HSE06 ΔSCF on r²SCAN+rVV10 geometries run on hydroxyl-covered monoclinic HfO2(-111) with OH densities of 2.3 nm⁻² (terminal) and 2.3 nm⁻² (bridging), surface O atom (bonded to Hf, and to C of the adsorbate; accepting an H bond from O; level with the adsorbate-free surface's top heavy atom) beside reacted CH2 (turned into CH3 (with H from the slab, on O)), adsorbed at a surface density of 0.76 × 10¹⁴ per cm² (remark: its lab check passed, but had no case like this; other products may be lower) finished: O 1s XPS peak position on a binding-energy scale zeroed at the adsorbate-free surface's vacuum level and calibrated with one measured line = 535.81 eV, O 1s core-level shift with respect to the substrate line = 0.61 eV